First-principles data

Within DFT-r2SCAN, trigonal IKO6Pt (P312) is found to have a formation energy from the elements of -0.81 eV per atom.
monoclinic barium iridium trioxide (C2/c) was studied in DFT-HSE06 (remark: doubtful: it includes the strain energy of another functional's geometry), where its formation energy from the elements equals -1.56 eV per atom.
Within DFT-r2SCAN, orthorhombic Ir3RhV6 (Amm2) is found to have a formation energy from the elements of -0.34 eV per atom.
Cu2SeTe (I-42d) was studied in PET-MAD-S 1.6 (machine-learned potential), where its formation energy from the elements equals -0.14 eV per atom.